[TASK] O-site N near the a-HfO2/a-InGaZn4O7 interface, z = 0.7 Å into a-HfO2 (z = 0 at interface 2), bonding neighbors: 3 Hf (remark: one site in one model; the defect moves or rebonds away from this site; not converged with the cell's size; its depth differs with its charge; the same calculation in HSE06 missed its lab check): transition level above valence band of amorphous InGaZn4O7 (+4/-1) = 1.37 eV
[TASK] O-site N near the a-Al2O3/a-InGaZn4O7 interface, depth in a-InGaZn4O7 = 2.2 Å, relative to interface 1 (remark: one site in one model; a metastable level in HSE06; the glass itself may hold the carrier; includes a wider rearrangement of the stack; the same calculation in HSE06 missed its lab check): transition level above valence band of amorphous InGaZn4O7 (+3/+2) = 0.87 eV, transition level above valence band of amorphous InGaZn4O7 (+2/+1) = 0.22 eV